YPb₂TaO₆ (yttrium lead tantalum oxide) [Amm2], +1.5% [010] uniaxial strain / DFT-PBE / theoretical minimum vertical band gap 3.085 eV